First-principles data

r2SCAN molecular dynamics gives one impact of a neutral 25 eV He atom on uncovered Mo(110) substrate (incident along the normal, aimed at a point 0.1 Å from the highest Mo atom, on a line that passes 0.10 Å from Mo at the top and 1.47 Å from Mo 2.1 Å below the top, slab at 0 K) (remark: one trajectory, not a mean) a greatest depth of the He (below the host's highest atom, negative above it) of -0.94 Å, a closest approach of the projectile to any Mo atom of 0.96 Å and a greatest recoil energy of any of the slab's Mo atoms of 3.53 eV.